Simulation summary

| formula | symmetry | theory | result |
|---|---|---|---|
| Ga2BNSb2 | Imm2 | DFT-r2SCAN | lowest Γ-point phonon frequency excluding acoustic modes (imaginary reported as negative) 47.93 cm-1 |
| Cs1 K1 S1 | F-43m, cubic | r2SCANh | computed band gap 2.9 eV |